Calculated properties

Crystal; Symmetry; Method; Ce³⁺ Stokes shift [eV]
alpha-Sr3(PO4)2; R-3m; PBEsol ΔSCF; 0.43